DFT results

## isolated Ru adatom at a close-packed step edge of Pt(100)
transition-state theory on PBEsol with r2SCAN+rVV10's prefactor results
remark: the same calculation in r2SCAN+rVV10 missed its lab check on barriers
rate per path of descending the step by a hop (25 °C): 1e-12 s⁻¹
rate per path of descending the step by a hop (100 °C): 8.6e-08 s⁻¹
rate per path of descending the step by a hop (250 °C): 0.035 s⁻¹
rate per path of descending the step by a hop (400 °C): 44 s⁻¹

## amorphous In-Ga-Zn oxide (In:Ga:Zn = 5:1:6), O vacancy with one H 2.7 Å away (charge 0; as H on metal; the missing O was bonded to 1 In and 3 Zn; the metals nearest to the vacant site are Zn at 1.9 Å, Zn at 2.0 Å, In at 2.2 Å, Zn at 2.2 Å and Zn at 3.1 Å)
HSE06 on r2SCAN geometries results
remark: not checked against measurements; a learned potential made the glass; it may ionize in a larger cell; this form is never the stable one in HSE06
standard deviation of the whole ESR pattern from In, Ga and H hyperfine splittings: 40.7 mT
standard deviation of the whole ESR pattern from In, Ga and H hyperfine splittings (without the nucleus that adds most): 31.0 mT
participation ratio of the spin (as a share of a cell of about 160 atoms): 0.086